DFT results

InGaZnO4:Se (R3m, 11.1% substitution on the Ga site, [Se] = 1.4×10²¹ cm⁻³), Ga and Zn each in their own layers, supercell of neutral dopants, lattice constants from undoped r2SCAN, m dopant site by r2SCAN meta-GGA (remark: not checked against measurements; the cell's shape limits the site symmetry; another form is close in energy, and other methods may prefer it) -> mean radius R1 of the first coordination shell of Se 2.090 Å, shortest distance from Se to an atom in its first coordination shell 1.951 Å, maximum nearest-neighbour distance of Se 2.457 Å, deviation of the selenium position from the ideal site 0.42 Å, mean undoped-host bond length at the substitution site 1.932 Å